Simulation summary

Task: estimate the r2SCAN shifted to the HSE06 gap+SOC result for TlAuCl₂ (space group #166).
Answer: absorption threshold for vertical transitions at α = 1 μm⁻¹ 3.43 eV, theoretical energy difference ΔE (absorption onset minus band gap) 0.47 eV, absorption threshold for vertical transitions at α = 10 μm⁻¹ 3.59 eV, α_dir(589 nm) 0.00 per μm and theoretical maximum power conversion efficiency of a 0.5 μm thick solar cell from direct absorption 1.3 %